Simulation summary

compound  symmetry  system  functional  result
BiSbSe2Te  R3m, rhombohedral  sheet, 2L  PBE+D3(BJ)  cleavage energy Ecl 0.48 J/m2
manganese selenide  -  (001) film, thickness of about 8 Å, with substitution of the outermost Mn by Ni  DFT-PBEsol  vacuum work function 4.74 eV